DFT results

crystal, system, theory, "lowest unoccupied level of the slab (after the step, with any gaseous product gone, relative to vacuum) [eV]"
α-Al2O3(0001) bearing 15.3 bridging OH per nm² (hydroxylated), "reaction O-Si(OEt)3* + H2O → O-Si(OH)(OEt)2* + EtOH (co-reactant's ligand exchange; following O-H* + Si(OEt)4 → O-Si(OEt)3* + EtOH; the grafted Si is bonded to one O of the surface), 1.37 nm² surface cell", HSE06-D3(BJ)//r2SCAN+rVV10, -0.70
(101) face of α-cristobalite (SiO2) bearing 4.9 single silanols (≡Si–OH) per square nanometre, "reaction Zn-O-H* + Sn(NMe2)4 → Zn-O-Sn(NMe2)3* + HNMe2 (next cycle's ligand exchange; following O-H* + ZnMe2 → O-ZnMe* + CH4 and then O-ZnMe* + H2O → O-Zn(OH)* + CH4; the grafted Zn is bonded to one O and one OH of the surface), 1.63 nm² surface cell", HSE06-D3(BJ)//r2SCAN+rVV10, -1.09